First-principles data

When Cl5CsMg2 (C2) is calculated with GGA-PBEsol, the bulk modulus is 6 GPa.
We ran GGA-PBEsol on Ca5OSe4 (I-4m2) and found that its bulk modulus is 43 GPa.
When Al2Ga2P3Sb (Cm) is calculated with PET-OMat-S (machine-learned potential), the bulk modulus is 67 GPa.
We ran PET-OMAD-S (machine-learned potential) on Sr3CaSb4N4 (Cm) and found that its bulk modulus is 49 GPa.
We ran r2SCAN meta-GGA on BaCuIrZn (R3m) and found that its bulk modulus is 70 GPa.
When AuSbSr2 (Fm-3m) is calculated with GGA-PBEsol, the bulk modulus is 43 GPa.
We ran PET-MAD-S 1.6 (machine-learned potential) on OS3Sr4 (C2/m) and found that its bulk modulus is 53 GPa.
When Ba3O4Pt (I4/mmm) is calculated with GGA-PBEsol, the bulk modulus is 93 GPa.
We ran MACE-MPA-0 (machine-learned potential) on Sr2CaInN (P4/mmm) and found that its bulk modulus is 40 GPa.
We ran GGA-PBEsol on AsN2SbTi4 (P-6m2) and found that its bulk modulus is 174 GPa.
When InNiPdSc (F-43m) is calculated with MACE-MPA-0 (machine-learned potential), the bulk modulus is 107 GPa.
We ran GGA-PBEsol on AgLiMoO4 (I-4) and found that its bulk modulus is 39 GPa.
When Al7As4GaP3Sb (Pm) is calculated with GGA-PBEsol, the bulk modulus is 74 GPa.
We ran SevenNet-l3i5 (machine-learned potential) on LaAlF6 (Fm-3m) and found that its bulk modulus is 80 GPa.
When P4Sn3 (P-43m) is calculated with r2SCAN meta-GGA, the bulk modulus is 48 GPa.
We ran GGA-PBEsol on Bi2O2Sr5 (P4/mmm) and found that its bulk modulus is 46 GPa.
We ran vdW-DF-C09 on ordered MgSe0.4Te0.6 (I-4m2) and found that its bulk modulus is 41 GPa.
We ran GGA-PBEsol on BGa3P4 (P-4m2) and found that its bulk modulus is 99 GPa.
We ran HSE06 hybrid DFT on Ga2PtV (P4/mmm) and found that its bulk modulus is 180 GPa.
When AuS3SrY (Cmcm) is calculated with GGA-PBEsol, the bulk modulus is 61 GPa.
We ran DFT-LDA on S4Se2Sn3 (C2/m) and found that its bulk modulus is 39 GPa.
When CdPbS3Sn (P3m1) is calculated with GGA-PBEsol, the bulk modulus is 68 GPa.
When CdI4Na2 (I-42m) is calculated with B3LYP+SOC, the bulk modulus is 5 GPa.
We ran GGA-PBEsol on HgSn2ZnSe4 (C2/m) and found that its bulk modulus is 58 GPa.